Simulation summary

Task: estimate the r2SCAN meta-GGA result for a Ga atom (bonded to 4 O; 3.87 Å from the defect) at an O vacancy (charge 0; the missing O was bonded to 3 In; nearest metals In at 1.6 Å, In at 1.8 Å, In at 2.3 Å, Ga at 3.6 Å and In at 3.8 Å) in amorphous In-Ga-O with In:Ga = 3:1 (remark: such values missed their lab check; a learned potential made the glass; the sign means little, as η is near 1).
Answer: ⁷¹Ga C_Q 18.4 MHz and quadrupolar asymmetry 0.91